Simulation summary

With revPBE, we obtain for CuAu-type NiPt (remark: doubtful: it includes the strain energy of another functional's geometry) a ΔEf of -0.1 eV/atom. Measurements on Pt0.5Ni0.5 (alloy, Fm-3m) find a formation enthalpy of -9.264 kJ/mol (298 K, solid solution, from solid Pt and Ni). Calculations on ordered Sc0.5Al0.5N (P4/mmm, No. 123) (+2.4% (100) biaxial strain, out-of-plane dimension fixed) with GW (G0W0 from LDA) yield a calculated electronic band gap of 1.7 eV. Calculations on PbLaAlO4 (I4mm) with PBEsol yield an εs of 48. Calculations on FeNiSn2 (P6/mmm, No. 191) (pressurized to 3 GPa) with PBEsol yield a (V − V0)/V0 of -2.270 %.